{"compound": "tetragonal Pd1 Sb3 Sr1", "space_group": "I4mm", "method": "r²SCAN", "incompressibility [GPa]": 62}
{"compound": "monoclinic Ag2 Au1 Te2", "space_group": "C2/m", "method": "GGA-PBEsol", "length of lattice vector a [angstrom]": 11.67, "length of lattice vector b [angstrom]": 4.981, "unit-cell edge length c [angstrom]": 9.190, "theoretical density [g/cm3]": 9.540, "⟨d_NN⟩ [angstrom]": 2.746, "interaxial angle β in the conventional cell [degrees]": 119.5}
{"compound": "C6H6INO", "space_group": "P21", "system": "at 0.5 GPa", "method": "GAM", "remark": "doubtful", "electron effective mass [mₑ]": 5.02}
{"compound": "trigonal La1 Mn1 O6 Sb1", "space_group": "P312", "method": "HISS", "largest local spin magnetic moment μ_spin [Bohr magnetons]": 2.804}
{"compound": "orthorhombic Co1 Ge3 Ni3 Zr2", "space_group": "Amm2", "system": "+2% biaxial strain in the (001) plane", "method": "HSE06", "volume [A^3/atom]": 14.4}
{"compound": "monoclinic Pt1 S6 V2", "space_group": "C2/m", "system": "+1% uniaxial strain along [010]", "method": "rVV10", "volume [A^3/atom]": 18.3}
{"compound": "Mo2TiS6", "space_group": "P-31m", "system": "on the lattice of Hf2TiS6", "method": "r²SCAN", "magnetic moment [μ_B/atom]": 0.44}
{"compound": "LuInH4F2", "space_group": "I4/mmm", "method": "HSE06", "remark": "doubtful", "hole effective mass (harmonic mean over directions) [mₑ]": 0.501}
{"compound": "orthorhombic La1 Pt1 Si2", "space_group": "Cmcm", "method": "GGA-PBEsol", "theoretical density [g/cm3]": 8.482, "⟨d_NN⟩ [angstrom]": 2.605, "length of lattice vector a [angstrom]": 4.273, "length of lattice vector b [angstrom]": 16.95, "unit-cell edge length c [angstrom]": 4.218, "mean distance between the platinum site and the 4 closest atoms [angstrom]": 2.451}
{"compound": "monoclinic C₃₁H₁₉N₃", "space_group": "Cc", "system": "at 4.5 GPa", "method": "rVV10", "electron effective mass [mₑ]": 3.70}
{"compound": "hexagonal strontium bromide", "space_group": "P6₃/mmc", "method": "AM05", "calculated bandgap [eV]": 2.75}
{"compound": "monoclinic C₆H₈N₂S₂", "space_group": "P2₁/c", "system": "at 4.5 GPa", "method": "r2SCAN+D3(BJ)", "length of lattice vector a [angstrom]": 3.545, "length of lattice vector b [angstrom]": 8.751, "unit-cell edge length c [angstrom]": 9.991, "theoretical density [g/cm3]": 1.846, "⟨d_NN⟩ [angstrom]": 1.212}
{"compound": "stannite-type Cu₂HgSiTe₄", "system": "at 3 GPa", "method": "evGW@r2SCAN", "calculated bandgap [eV]": 0.65}
{"compound": "orthorhombic In6 Rh4 Sc3 Zr3", "space_group": "Amm2", "system": "at 16 GPa", "method": "r²SCAN", "density of states N(E) averaged over approximately E_F ± 0.4 eV [states/eV per atom]": 0.510}
{"compound": "CrNi2Al3", "space_group": "P4/mmm", "method": "r²SCAN", "remark": "not the ground state", "volume [A^3/atom]": 12.5}
{"compound": "hexagonal ordered BaAuAs₀.₅Sb₀.₅", "space_group": "P6̄m2", "method": "MACE-MPA-0 (machine-learned potential)", "remark": "without LO-TO splitting", "top zone-centre optical mode [cm-1]": 152}
{"compound": "orthorhombic Cr1 Nb1 Ta2 W6", "space_group": "Amm2", "method": "HSE06", "density of states N(E) averaged over approximately E_F ± 0.2 eV [states/eV per atom]": 0.390}
{"compound": "rhombohedral F6 Tl1 U1", "space_group": "R3̄", "method": "optPBE-vdW", "Hill shear modulus [GPa]": 8.99, "Hill Young's modulus E_H [GPa]": 23.29, "elastic constant C11 [GPa]": 42.07, "elastic constant C12 [GPa]": 15.37, "elastic constant C13 [GPa]": 5.93, "elastic constant C33 [GPa]": 34.69}
{"compound": "TaNi4Al3", "space_group": "P4/mmm", "method": "WC", "calculated bandgap [eV]": 0.00}
{"compound": "tetragonal Cd1 K2 Si1 Te4", "space_group": "I4̄2m", "system": "+1% biaxial strain in the (110) plane", "method": "r²SCAN", "calculated bandgap [eV]": 1.44}
{"compound": "In3Ga4SbAs6", "space_group": "Cm", "system": "-2% biaxial strain in the (001) plane", "method": "GGA-PBEsol", "volume [A^3/atom]": 25.2}
{"compound": "trigonal C3 Ge4 Si5", "space_group": "P3m1", "system": "+1.6% biaxial strain in the (0001) plane", "method": "GGA-PBEsol", "volume [A^3/atom]": 16.2}
{"compound": "tetragonal Hf2 Si2 V1", "space_group": "P4/mbm", "method": "SCAN", "calculated bandgap [eV]": 0.00}
{"compound": "wurtz-kesterite Li₂ZnSnS₄", "method": "GGA-PBEsol", "volume [A^3/atom]": 21.2}
{"compound": "VHfCN", "space_group": "R3m", "method": "PET-OMat-S (machine-learned potential)", "formation enthalpy [eV per atom]": -1.04}
{"compound": "monoclinic Li2 Sc1 Se4 Y1", "space_group": "P2/m", "method": "r²SCAN", "volume [A^3/atom]": 21.9}
{"compound": "tetragonal Ge1 O6 Ta1 Y1", "space_group": "P4₂nm", "method": "r²SCAN", "elastic constant C13 [GPa]": 134.7, "elastic constant C33 [GPa]": 466.7, "elastic constant C44 [GPa]": 77.90, "Poisson's ratio (Hill)": 0.299, "polycrystalline longitudinal elastic wave velocity v_l [km s⁻¹]": 7.089, "transverse sound velocity v_t of the polycrystalline aggregate [km s⁻¹]": 3.794}
{"compound": "triclinic Se1 Te1 Zr1", "space_group": "P1", "method": "BLYP", "calculated bandgap [eV]": 0.00}
{"compound": "orthorhombic ordered Al₀.₈₇₅Ga₀.₁₂₅P₀.₂₅As₀.₇₅", "space_group": "Pmm2", "method": "GFN1-xTB (tight binding)", "volume [A^3/atom]": 21.8}
{"compound": "hexagonal As1 Au1 Zn1", "space_group": "P6₃mc", "method": "r²SCAN", "lowest ω_opt(Γ) (< 0 if imaginary) [cm-1]": 32.15}
{"compound": "triclinic C₆H₄F₈N₂O₆", "space_group": "P1̄", "system": "at 1 GPa", "method": "rVV10", "remark": "doubtful", "electron effective mass [mₑ]": 6.27}
{"compound": "tetragonal Pt6 Sn1 Ta1", "space_group": "P4/mmm", "system": "-4.5% biaxial strain in the (001) plane, other dimensions held", "method": "HSE06", "calculated bandgap [eV]": 0.00}